DFT-r2SCAN run on Au4CuGa (Cmmm) finished: a-axis length = 4.130 Å, unit cell dimension b = 11.35 Å, lattice parameter c = 4.133 Å, crystal density = 15.80 g/cm³, average nearest-neighbor distance ⟨dNN⟩ = 2.707 Å
DFT-r2SCAN run on Ag3NbPdPt (Pm), Amm2 atomic arrangement finished: a-axis length = 3.815 Å, unit cell dimension b = 3.980 Å, lattice parameter c = 6.779 Å, crystal density = 12.07 g/cm³, average nearest-neighbor distance ⟨dNN⟩ = 2.747 Å
DFT-PBEsol run on normal spinel Mg2TiO4 (Fd-3m) finished: ε(0) = 9.8 [lab value: static permittivity = 14 (ceramic, approximate)]
rVV10 run on S4ScTa (P2/m), (100)-plane biaxial strain: +1.6% (remark: doubtful: the gap is so narrow that the bands may be crossed or inverted) finished: theoretical electronic band gap = 0.06 eV
DFT-PBEsol run on Au4CoZr5 (P4/mmm) finished: theoretical electronic band gap = 0.00 eV
DFT-PBEsol run on NaInAs (C2/m) finished: Hill shear modulus = 12.58 GPa, E_VRH = 33.15 GPa, ν (Hill average) = 0.318, longitudinal wave velocity of the polycrystalline aggregate = 3.260 km/s, polycrystalline shear wave velocity = 1.685 km/s, Debye temperature from elastic constants = 188.2 K
DFT-PBEsol run on Mn2STe (I-42d) (remark: not the ground state; without LO-TO splitting) finished: highest Γ-point phonon frequency = 302 cm⁻¹
HSE06+D3(BJ) run on V2MoSe6 (P-1), C2/m order finished: theoretical electronic band gap = 0.00 eV
EAM (force field) run on Pt2Pd3 (I4/mmm) (remark: without LO-TO splitting) finished: highest Γ-point phonon frequency = 197 cm⁻¹
OFR2 run on BaPdZn3 (Pm-3m), at a pressure of 2 GPa finished: average volume per atom = 22.2 A^3/atom
DFT-r2SCAN run on PbTaY (P4/nmm) finished: electronic density of states near the Fermi level (within about 0.2 eV) = 0.856 states/eV per atom
SevenNet-l3i5 (machine-learned potential) run on Fe2Mo3 (P4/mmm) finished: average volume per atom = 13.8 A^3/atom